{"compound": "HfMn2P2 (100) surface", "space_group": "I4/mmm", "system": "5.7 Å thick layer", "method": "PBEsol", "density of states N(E) averaged over approximately EF ± 0.2 eV [states/eV per atom]": 1.022, "spin polarization near EF [%]": -25.08, "maximum local spin moment [μ_B]": 1.633}
{"compound": "Ni3GeSi", "space_group": "P-6m2", "method": "SevenNet-0 (machine-learned potential)", "formation energy per atom [eV atom⁻¹]": -0.4}
{"compound": "SrCuZn3", "space_group": "Cmcm", "system": "(100) surface, 6.0 Å film", "method": "PBEsol", "E_surf [J/m2]": 0.9}
{"compound": "Rh5CoAl4", "system": "(110) film, about 8 Å thick, with Ga for the outermost Al", "method": "HSE06", "calculated bandgap [eV]": 0.0}
{"compound": "KCO2H", "space_group": "Cmcm", "method": "HSE06", "calculated minimum direct band gap [eV]": 6.218}
{"compound": "Au3In2Bi (010) surface", "space_group": "Cmcm", "system": "3.8 Å thick layer", "method": "LDA", "workfunction [eV]": 4.2}
{"compound": "InTeS", "space_group": "P21/c", "system": "(001) surface, 13.2 Å film", "method": "HSE12", "conduction band minimum below the vacuum level [eV]": 4.7}
{"compound": "LiLuPdGe", "space_group": "F-43m", "system": "zirconium substituting for lutetium (Zr(Lu)), sublattice concentration 1/8", "method": "BEEF-vdW", "remark": "doubtful: it includes the strain energy of another functional's geometry", "substitution energy E_sub [eV]": 0.7}
{"compound": "Au2Bi3", "space_group": "P63/mmc", "method": "r2SCAN+SOC", "volume [Å3/atom]": 28}
{"compound": "ordered Sn0.5Ge0.5", "space_group": "P21", "system": "neutral tin-site vacancy (V(Sn)) (site 2 of 3), 24-site supercell", "method": "MS-B86bl", "calculated energy gap between occupied and unoccupied states [eV]": 0.000}
{"compound": "ThSi2-type YSi2", "system": "vanadium substituting for yttrium, sublattice concentration 1/10", "method": "PBEsol", "lattice parameter a [Å]": 3.856, "lattice constant c [Å]": 14.85, "mean dopant–neighbour distance over the 12 closest atoms [Å]": 2.974, "atomic volume change ΔΩ/Ω0 [%]": -1.730}
{"compound": "Cu2AlTeSe2", "space_group": "Cm", "method": "r2SCAN", "density of states N(E) averaged over approximately EF ± 0.4 eV [states/eV per atom]": 0.542}
{"compound": "ordered In0.4Al0.6N (100) surface", "space_group": "C2", "system": "7.3 Å thick layer", "method": "HSE06", "mean nearest-neighbour distance [Å]": 1.875, "slab thickness d between the centres of the outermost atoms [Å]": 7.013, "shortest nearest-neighbor distance [Å]": 1.765}
{"compound": "Ti2Mn3Te4", "space_group": "Cm", "method": "HSE06", "remark": "doubtful", "maximum local spin moment [μ_B]": 4.044}
{"compound": "PtPd4Se8", "space_group": "R-3m", "system": "neutral platinum-site vacancy (V(Pt)), 52-site supercell, all Δμ = 0 relative to the elemental phases", "method": "PBEsol", "remark": "doubtful", "formation energy E_f [eV]": 0.0}
{"compound": "CrClBr2", "space_group": "C2/m", "system": "free-standing 2D crystal, number of layers: 1", "method": "r2SCAN+rVV10+SOC", "maximum local spin moment [μ_B]": 3.013, "magnitude of the largest atomic orbital magnetic moment [μ_B]": 0.003}
{"compound": "ZrTiSn (100) surface", "space_group": "I4/mmm", "system": "7.9 Å thick layer", "method": "PBEsol+DMFT", "highest long-lived on-site d-electron moment in the paramagnetic (PM) phase [μ_B]": 0.954, "instantaneous d-shell moment (maximum over sites) [μ_B]": 1.870, "quasi-particle mass in units of the bare band mass": 1.441}
{"compound": "Y4SnN2S", "space_group": "P-6m2", "system": "neutral yttrium-site vacancy (V(Y)) (site 1 of 2), 32-site supercell, all Δμ = 0 relative to the elemental phases", "method": "LDA", "remark": "doubtful: it includes the strain energy of another functional's geometry", "formation energy E_f [eV]": 4.0}
{"compound": "SrMg2In6", "space_group": "Immm", "method": "TM", "density of states N(E) averaged over approximately EF ± 0.2 eV [states/eV per atom]": 0.350}
{"compound": "FeRhSe2", "space_group": "P-4m2", "system": "free-standing 2D crystal, 3-layer stack", "method": "rVV10", "workfunction [eV]": 4.2}
{"compound": "Sr3Cu2Ga7 (100) surface", "space_group": "C2/m", "system": "4.6 Å thick layer", "method": "BEEF-vdW", "remark": "doubtful", "density of states N(E) averaged over approximately EF ± 0.2 eV [states/eV per atom]": 0.548}
{"compound": "Cr5BSi3", "space_group": "P63/mcm", "system": "titanium substituting for chromium (Ti(Cr)) (8-fold site), sublattice concentration 1/20", "method": "PBEsol", "lattice parameter a [Å]": 6.954, "lattice constant c [Å]": 4.677, "mean dopant–neighbour distance over the 8 closest atoms [Å]": 2.461, "atomic volume change ΔΩ/Ω0 [%]": 1.258}
{"compound": "ordered KPbAs0.5Sb0.5", "space_group": "P3m1", "system": "neutral antimony antisite on the lead site (Sb(Pb)) (next to 3 Sb), 24-site supercell, all Δμ = 0 relative to the elemental phases", "method": "r2SCAN", "remark": "doubtful", "formation energy E_f [eV]": 0.5}
{"compound": "ordered HfSn0.5Ge0.5O4", "space_group": "Cmm2", "system": "chlorine substituting for oxygen (Cl(O)) (site 4 of 4), sublattice concentration 1/32", "method": "r2SCAN", "lattice parameter a [Å]": 6.789, "b lattice parameter [Å]": 6.653, "lattice constant c [Å]": 6.340, "mean dopant–neighbour distance over the 3 closest atoms [Å]": 2.428, "atomic volume change ΔΩ/Ω0 [%]": 2.746}